Task: estimate the HSE result for neutral Va_{Ca} in CaY2HfP4 (calcium yttrium hafnium phosphide) [P2/m, monoclinic] (32-atom supercell, elemental reference states) (remark: doubtful: it includes the strain energy of another functional's geometry).
Answer: formation energy 5.78 eV

Q: What does GGA-PBEsol give for CaSb (calcium antimonide) [R3m, rhombohedral]?
A: The volume is 31.8 Å³/atom.